Calculated properties

According to DFT-LDA, Bi substituting for Si in Sn3Si3N8 (space group P-6) (1 in 6) (remark: doubtful) has a computed widest gap near the Fermi level of 0.205 eV.
At the r2SCAN meta-GGA level, InGa₂AlP₄ (space group Amm2) shows an energy of formation of -0.52 eV per atom.
At the r2SCAN meta-GGA level, a neutral indium monovacancy in Cu₂InGaO₄ (space group Pmma) (vs. pure elements, 32 atoms/cell) shows a defect formation energy of 6.10 eV.
At the DFT (PBE) level, lithium manganese arsenate (100) (space group I4̄) (10.0 Å slab) shows a net moment of 0.71 μB per atom.